According to PBE+U, Al4GaGd in P6_322 has an a-axis length of 5.512 Å and a c-axis length of 17.30 Å.
According to DFT-PBE, YScO3 in P2/m (+0.5% biaxial strain in the (001) plane) has an a-axis length of 5.831 Å, a unit cell dimension b of 3.605 Å, a c-axis length of 6.037 Å, a ρ of 4.763 g/cm³, a mean nearest-neighbour distance of 2.147 Å and a shortest O–neighbor distance in the first coordination shell of 2.030 Å. In the lab, unstrained YScO3 (perovskite, Pnma) shows a density of 4.931 g/cm³ (from unit-cell volume).
At the rev-vdW-DF2 level, Ge2InScTe5 in P3m1 (at 2 GPa) shows an a-axis length of 4.069 Å, a c-axis length of 17.37 Å, a ρ of 6.286 g/cm³, a mean nearest-neighbour distance of 2.851 Å, a shortest Ge–neighbor distance in the first coordination shell of 2.786 Å and a longest Ge–X distance (X = first-shell neighbor) of 2.793 Å.
At the DFT-PBE level, Hf3TiSi8 in C222 (+3% biaxial strain in the (001) plane) shows an a-axis length of 8.801 Å, a unit cell dimension b of 9.103 Å, a c-axis length of 4.945 Å, a ρ of 6.773 g/cm³, a mean nearest-neighbour distance of 2.659 Å and a shortest Hf–neighbor distance in the first coordination shell of 2.712 Å.